Q: What does PBEsol give for the Zn-Pt-Ag compound Zn2Pt19Ag15 (space group Cm) (far configuration)?
A: The density of states N(E) averaged over approximately EF ± 0.4 eV is 0.707 states/eV per atom.

Task: estimate the r²SCAN result for the (11-20) surface of iridium fluoride IrF3 (space group R-3c) (12.4 Å thin film).
Answer: EA 6.38 eV

Task: estimate the BLYP result for a neutral Zr vacancy in ZrNiCu4 (space group F-43m) (24-atom cell).
Answer: density of states N(E) averaged over approximately EF ± 0.4 eV 0.534 states/eV per atom

Task: estimate the MS-B86bl result for a neutral Ti-on-Si antisite in TiPtSi (space group Pnma) (24-atom cell).
Answer: computed occupied-unoccupied gap 0.000 eV

Task: estimate the GW (G₀W₀@r2SCAN) result for Rb substituting for Cs in Cs2PdCl4 (space group P4/mmm) (8.33% Rb).
Answer: computed maximum gap around the Fermi energy 4.708 eV and computed occupied-unoccupied gap 4.708 eV

Task: estimate the GAM result for the (010) surface of BaMg2S3 (space group Immm) (7.7 Å film).
Answer: ionisation energy 4.46 eV

Task: estimate the PET-OMat-S (machine-learned potential) result for Y3ScSi6Ge6 (space group Cm).
Answer: volume per atom 19.5 A^3/atom

Task: estimate the HISS result for the (11-20) surface of Fe-Co-Pd compound Fe2Co3Pd3 (space group P3m1) (6.6 Å thin film).
Answer: workfunction 4.13 eV

Task: estimate the TASK result for a two-dimensional (2D) nanosheet of ordered MoS1.5Te0.5 (space group Pmc2_1) (layer number N = 1) (remark: doubtful).
Answer: ionisation energy 6.09 eV

Task: estimate the r²SCAN result for a neutral boron interstitial defect in Mg-Zr-Pd compound MgZrPd (space group P31m) (supercell size: 27 atoms, reference: pure elements).
Answer: formation energy E_f -0.07 eV

Q: What does HSE06 give for a neutral In interstitial in In7AlAs5Sb3 (space group Pm) (32-atom cell, from the pure elements) (remark: doubtful: it includes the strain energy of another functional's geometry)?
A: The formation energy E_f is 2.85 eV.

Q: What does MS-B86bl give for a neutral Al-on-P antisite (next to 4 In) in In3AlN2P2 (space group P3m1) (32-atom cell, from the pure elements) (remark: doubtful: it includes the strain energy of another functional's geometry)?
A: The formation energy E_f is 1.82 eV.

Task: estimate the PBEsol result for the (010) surface of Sc4BBrCl4 (space group C2/m) (5.3 Å film).
Answer: computed bandgap energy 0.00 eV

Task: estimate the HSE06 result for Hg substituting for Cd in Cu2CdO4 (space group I41/a) (1 in 4).
Answer: substitution energy E_sub 2.08 eV

Task: estimate the PBEsol result for the mercury aluminum tin oxide HgAl2SnO6 (space group R-3).
Answer: average electron effective mass 0.29 mₑ

Q: What does r²SCAN give for the (010) surface of Ba2AuCu (space group Amm2) (11.3 Å film)?
A: The γ_surf is 0.59 J/m^2.

Task: estimate the r2SCAN+SOC result for the (0001) surface of Mg-Y-Cu compound Mg3YCu3 (space group P6_3/m) (10.9 Å thin film).
Answer: workfunction 3.75 eV

Task: estimate the rVV10 result for Sc2PTe2 (space group R-3m).
Answer: heat of formation -1.11 eV per atom

Task: estimate the PBEsol result for a neutral zinc-site vacancy in Hf-Co-Zn compound Hf3Co2Zn3 (space group P31m) (periodic cell with 24 atoms).
Answer: density of states N(E) averaged over approximately EF ± 0.4 eV 0.677 states/eV per atom

Q: What does HSEsol give for the cadmium mercury telluride CdHg2Te3 (space group Cmc2_1)?
A: The computed bandgap energy is 0.50 eV.

Q: What does r2SCAN+D3(BJ)+SOC give for the Ti-Ta-Ru compound Ti4TaRu (space group C2/m) (remark: doubtful: it includes the strain energy of another functional's geometry)?
A: The heat of formation is -0.28 eV per atom.

Q: What does r2SCAN+rVV10 give for a neutral Pt vacancy (site 4 of 4) in Pt4S6SeTe (space group P3m1) (36-atom cell)?
A: The density of states N(E) averaged over approximately EF ± 0.4 eV is 0.289 states/eV per atom.

Q: What does PBEsol give for a manganese-on-cadmium substitution (site 3 of 4) in cadmium mercury telluride Cd4Hg3Te7 (space group R3m) (substitution level 1/12) (remark: doubtful: the moment doesn't fit the electron count, so bands are partly filled on this k-mesh)?
A: The computed occupied-unoccupied gap is 0.000 eV.

Q: What does r²SCAN give for the La-Rh-Zn compound La2Rh3Zn (space group P6_3/mmc)?
A: The a-axis lattice constant is 5.650 Å, the cell parameter along the c axis is 8.226 Å, the mass density is 9.519 g/cm^3, the nearest-neighbor distance averaged over all atoms is 2.751 Å and the shortest interatomic distance d_min is 2.611 Å.